{"compound": "CaAl2Se4", "space_group": "Cccm", "method": "r2SCAN+rVV10", "m_e* along a [m0]": 0.26, "conduction-band effective mass along c [m0]": 0.82, "m_e*[010] [m0]": 1.4}
{"compound": "Ba2GeSbAs", "space_group": "P21/m", "method": "r2SCAN+rVV10", "400–700 nm absorption cross section per volume of a sphere in water in the small-particle limit [μm²/μm³]": 11, "700–1350 nm absorption cross section per volume of a sphere in water in the small-particle limit [μm²/μm³]": 5.1}